First-principles data

HSE06 gives threefold-coordinated Ge (three Ge neighbours) with added SH, close to the interface of Al2O3 on Ge(001) (0.5 Å from the bottom Al2O3/Ge(001) interface (interface 2), on the Ge side) (remark: one site in one model) a net spin moment (charge state 0) of 0.00 μB.

HSE06 on r²SCAN geometries gives a Ga atom (bonded to 5 O at 1.86 to 1.99 Å) in amorphous indium gallium oxide with an atomic In:Ga ratio of 2:1 (sample 4, generated by quenching, no defect introduced) (remark: such values missed their lab check; a learned potential made the glass) a quadrupole coupling C_Q of ⁷¹Ga of 10.2 MHz.

RPBE//r²SCAN+rVV10 gives the etch reaction PdCl2(s) + 2 HBr(g) → PdBr2(g) + 2 HCl(g) of crystalline PdCl2 (space group Pnnm) (remark: only r2SCAN+rVV10 has a lab check's verdict; another spin state is close in energy) an overall reaction energy per atom removed of 0.86 eV.

r²SCAN molecular dynamics predicts that one impact of a neutral 25 eV Ar atom on bare α-quartz SiO2(0001), closed by siloxane bridges (incident along the normal, on a line that passes 1.66 Å from O at the top and 1.59 Å from O 0.2 Å below the top, slab at 0 K, depths below the host's highest atom, negative above it) (remark: one trajectory, not a mean) has a kinetic energy of the projectile (at 1.2 fs) of 25.02 eV, a kinetic energy of the projectile (at 7.1 fs) of 24.83 eV, a kinetic energy of the projectile (at 13.1 fs) of 23.52 eV, a kinetic energy of the projectile (at 19.4 fs) of 18.85 eV, a kinetic energy of the projectile (at 22.2 fs) of 16.07 eV and a kinetic energy of the projectile (at 26.8 fs) of 12.44 eV.